crystal, symmetry, system, functional, remark, result
orthorhombic CrNb5, "Cmmm, no. 65", -, HSE06, -, volume per atom 16.8 Å³/atom
tetragonal SnIn5Mg2Ni4, "P-42m, no. 111", -, HSE06, -, volume per atom 19.3 Å³/atom
trigonal Y2CN2O2, "P-3m1, no. 164", applied [11-20]–[1-100] shear of +6.75%, LDA, -, energy relative to the unstrained structure 9.856 meV/atom; shear stress 3.515 GPa
orthorhombic Hg4PbTe5, "Imm2, no. 44", -, r2SCAN, -, directional harmonic mean hole mass ⟨1/mh*⟩⁻¹ 1.417 m_e
pyrochlore Ti2Lu2O7, "Fd-3m, no. 227", pressure: 6 GPa, HSE06, -, calculated Eg^dir 4.374 eV
tetragonal Al2In2SbAs3, "P-4m2, no. 115", +1.5% [001] uniaxial strain, LDA, -, energy relative to the unstrained structure 1.029 meV/atom; uniaxial stress σ (positive in tension) 0.846 GPa
hexagonal NbTiCAs, "P-6m2, no. 187", -, HSE06, -, volume per atom 13.5 Å³/atom
trigonal RhLiRb2Br6, "P-3m1, no. 164", -, DD-r2SCANH+SOC, -, calculated energy gap 4.42 eV
tetragonal Al2ZnAgY, "I4mm, no. 107", fixed YCuZnAl2 cell, MACE-MPA-0 (machine-learned potential), -, softest optical mode frequency at q = 0 (negative if unstable) 96.52 1/cm
Cu2Sb-type AlMnGe, -, pressure: 5 GPa, r2SCAN, without LO-TO splitting, highest optical phonon frequency at Γ 365 1/cm
cubic Sn5Ni4Ge3, "P-43m, no. 215", -, AM05, -, volume per atom 18.1 Å³/atom
KBeAs, P-6m2, -, r2SCAN, -, volume per atom 22.7 Å³/atom